Computed values

## Rb₂InGaAs₂O (space group Cm)
optB88-vdW results
ΔH_mix relative to Rb₂In₂As₂O (C2/m) and Rb₂Ga₂As₂O (C2/m): 7.289 meV atom⁻¹